First-principles data

alpha-PbO2-type germanium(IV) oxide (space group #60), (010)-oriented surface, 13.5 Å thick layer | DFT-PBE | calculated band-gap energy: 1.28 eV; vs experimental value: bulk GeO2 (rutile, P42/mnm): band gap = 4.68 eV
Mn3Sn (space group P63/mmc), Pb substituting for Sn, 1 in 6 | DFT-PBE | mean density of states in a window of roughly ±0.4 eV centred on EF: 1.041 states/eV per atom | near-EF spin polarization: 24.25 % | total magnetic moment per cell: 30.29 Bohr magnetons | maximum site-projected spin moment: 1.715 Bohr magnetons